Formula & System & Theory & Remark & Isotropic hyperfine coupling a$_{iso}$ of gallium-69 [MHz] & ⁶⁹Ga hyperfine tensor principal component with the smallest absolute value [MHz] & Principal value of A(⁶⁹Ga) with the second-largest magnitude [MHz] & Largest-magnitude ⁶⁹Ga A-tensor principal component [MHz] \\
\hline
a-GaZnO (Ga:Zn = 5:1) & Ga atom (neighbours O at 1.85, 1.85, 1.86 and 1.92 Å; nearest metal Ga at 3.00 Å; 2.15 Å from the defect) at an O vacancy with one H 2.3 Å away (charge 0; as H on metal; the missing O was bonded to 3 Ga; the metals nearest to the vacant site are Ga at 1.8 Å, Ga at 2.0 Å, Ga at 2.2 Å, Ga at 3.1 Å and Zn at 3.4 Å) & r2SCAN & not checked against measurements; a learned potential made the glass; this method's Ga and In couplings were 30 to 70% too small in two measured radicals; the isotropic part lacks core polarization; this form is never the stable one in HSE06 & 44.8 & 33.3 & 37.2 & 63.9 \\